Computed values

r2SCAN meta-GGA predicts that the lanthanum zinc phosphide La4Zn5P (Cmcm) has a formation energy of -0.61 eV per atom.
HSE06 hybrid DFT gives SiB2O5 (C2221) a calculated least direct gap of 7.91 eV.
PBEsol+DMFT at 600 K with a fixed double counting gives the Ti-Mo-Fe compound Ti2MoFe6 (P63/mmc) a magnetic ions' share of the states at the poorer edge of the gap by DMFT, taken as 0 if there is no gap or a wide band sets it of 0.00 %.
r2SCAN meta-GGA predicts that the magnesium nickel aluminum oxide MgNiAl2O6 (R-3) has a formation energy of -2.45 eV per atom.
r2SCAN+rVV10 gives the (10-2) surface of TaOI2Br (C2/m) a surface energy of 0.15 J/m².
r2SCAN+rVV10 predicts that a Cu(SCN)2(101) slab (P-1) has a surface energy of 0.15 J/m².
HSE06 hybrid DFT predicts that Nd2CoMnO6 (P21/c) (remark: 4f moments left out) has a largest atomic moment of 2.70 μB, a magnetisation of 0.61 T and a lead of parallel spins over the best other order of 16 meV per magnetic atom.
r2SCAN+rVV10 gives RePdP2 (P-3m1) a density of 10.15 g/cm³, an energy above competing phases of 319 meV/atom, a cohesive energy of 5.03 eV/atom and a states at Fermi level of 0.54 per eV per atom.
diffusion Monte Carlo on cohesion (with LDA's fixed nodes, against r2SCAN) predicts that Al3BC3 (P63/mmc) has a correction by diffusion Monte Carlo to the cohesive energy of -0.02 eV per atom.
r2SCAN meta-GGA gives NaCdOF (P4/mmm) a formation energy of -2.04 eV per atom.
r2SCAN+U+rVV10 gives PtTiSF6 (P21) a density of 5.05 g/cm³ and an energy above competing phases of 202 meV/atom.
r2SCAN meta-GGA predicts that the (107) surface of Fe-Ni compound Fe3Ni4 (I4/mmm) has a work function of 4.79 eV.
r2SCAN+D4 predicts that the tungsten sulfide W26S53 (P1) has a formation energy of -0.88 eV per atom.
r2SCAN meta-GGA gives Ta2N (P-3m1) a shear modulus of 120 GPa and a Young's modulus of 316 GPa. Measurements on Ta2N (P63/mmc) find a Young's modulus of 350 GPa (as-sputtered, less dense than annealed film, on sapphire, nanoindentation).
r2SCAN+U gives the magnesium molybdenum oxide Mg15Mo4O21 (P63/mcm) a volume of 10.1 Å³ per atom.
r2SCAN+rVV10 predicts that MgV2Se4 (P-3m1) (remark: the magnetic order is undecided) has a magnetic moment of 0.00 μB per atom.